Computed values

When cubic VAu₃Se₄ [P4̄3m] is calculated with r2SCAN, the formation energy from the elements is -0.28 eV/atom. We ran RS-DDH on orthorhombic Ga₂SrO₄ [Pnma] (at the lattice parameters of SrAl₂O₄) and found that its calculated energy band gap is 6.40 eV. Experimentally, unstrained Ga2SrO4 (phase not stated) has an optical gap of 4.7 eV (optical absorption).